Sc3ZnAl2 (P4/mmm), (110) surface, 7.0 Å film | vdW-DF3-opt2 (remark: doubtful: it includes the strain energy of another functional's geometry) | specific surface energy: 1.5 J/m^2
(010)-oriented CaYO4 surface (Cm), 7.5-Å-thick slab | PBEsol | specific surface energy: 1.0 J/m^2
(010)-oriented KO3I surface (P21/m), 9.6-Å-thick slab | PBEsol | specific surface energy: 0.2 J/m^2
(010)-oriented MgZn2O3 surface (Cc), 14.5-Å-thick slab | HISS (remark: doubtful: it includes the strain energy of another functional's geometry) | specific surface energy: 1.3 J/m^2